Computed values

- K4Ca4As3P [I4mm]: r²SCAN electron effective mass 0.28 m_e
- Cs₂ZrCl₄Br₂ [C2/m]: r²SCAN (remark: doubtful) electron effective mass 2.43 m_e
- Au₄C₆Se₃S₃ [P1]: PBEsol (remark: doubtful: the gap is so narrow that the bands may be inverted) electron effective mass 0.22 m_e
- Cd₂HgS₂Te [Imm2]: HSE06 electron effective mass 0.10 m_e
- BaLaNO [R3m]: r²SCAN electron effective mass 0.67 m_e
- Cu2HfSe3 [P21/m]: r2SCAN+D3(BJ) electron effective mass 0.50 m_e
- NaSbS2 [C2/m]: TASK (remark: doubtful) electron effective mass 0.31 m_e
- IrSbTe [P213]: TASK electron effective mass 2.04 m_e